the gas-phase formation of GeBrCl3 and HCl from GeCl4 and HBr by protonolysis was studied in ωB97X-D3(BJ), where its r(Ge–Br) for the bond formed in the first product equals 2.26 Å, its MBO(Ge–Br) for the new bond in the first product equals 1.11, its q_Ge (Hirshfeld, product 1) equals 0.40 e, its H–Cl internuclear separation for the new bond in the second-listed product equals 1.28 Å and its Mayer bond order (MBO) of the newly formed H–Cl bond in the second product equals 0.99.